Ti₂ZrS (Cmcm, no. 63); DFT-HSE06; volume per atom 16 Å3/atom
SiSn (I-4), +0.8% biaxial strain in the (001) plane; SevenNet-l3i5 (machine-learned potential); volume per atom 28 Å3/atom